First-principles data

A defect pair of substitutional As on the Si site and a missing Si atom in β-silicon carbide (in the lowest form on its migration path) was studied in GGA-PBEsol (remark: a rival form or path lies close; not checked against measurements), where its lowest principal value of the elastic dipole (positive if it expands the crystal) (charge 0) equals -27.3 eV, its middle principal value of the elastic dipole (positive if it expands the crystal) (charge 0) equals -4.3 eV and its highest principal value of the elastic dipole (positive if it expands the crystal) (charge 0) equals 4.4 eV.